- otherwise Cl-terminated Si(001)-(2×1), reaction PH2C(CH3)3(g) → PHC(CH3)3* + H* (dissociative adsorption) at the two atoms of one dimer (bare Si and bare Si), periodic surface cell, 2.36 nm²: rev-vdW-DF2//r2SCAN+rVV10 (remark: not checked against measurements) adsorption energy before reaction, E(adsorbed) − E(separated) -1.91 eV, energy of the product relative to the separated reactants -2.15 eV